Computed values

formula, method, work function [eV], ordering energy [meV], film's stress [N/m], work of separation [J/m²]
Pd(100)|MgO|NiO|MgO at −0.2% strain, PBE+U, 3.47, 105, -23.8, 0.699